Computed values

| Compound | Space group | System | Method | Remark | Valence band maximum below the vacuum level [eV] |
|---|---|---|---|---|---|
| WMoSe4 | Pmmn, no. 59 | two-dimensional (2D) nanosheet, 2L | r2SCAN+rVV10 | - | 5.23 |
| PbSnTe2(110) surface | P4/mmm, no. 123 | 9.5 Å slab | HSE06 | - | 4.39 |
| InGaAl2Sb4 | Cm | (010) surface, 4.4 Å film | r²SCAN | - | 5.16 |
| chalcopyrite CuGaSe2(110) surface | I-42d, no. 122 | 5.9 Å slab | PBEsol | - | 5.32 |
| PtPBr | P3m1, no. 156 | two-dimensional (2D) nanosheet, 3L | rSCAN | doubtful | 5.38 |
| Sr2CN2Cl2(100) surface | C2/m, no. 12 | 9.5 Å slab | PBEsol | - | 4.71 |
| InGaSb2(11-20) surface | P3m1, no. 156 | 6.7 Å slab | PBE | - | 4.73 |
| GeCrTe3 | R-3, no. 148 | two-dimensional (2D) nanosheet, 2L | LDA | - | 5.21 |
| Pb2SeTe(001) surface | P-1, no. 2 | 7.3 Å slab | r²SCAN | - | 4.24 |
| chalcopyrite MgGeAs2(110) surface | - | 4.2 Å slab | HSE06 | - | 5.79 |
| TiSiC2(11-20) surface | R3m, no. 160 | 4.8 Å slab | HSE06 | - | 4.56 |
| Mo2SeS3 | - | two-dimensional (2D) nanosheet | LDA | - | 6.00 |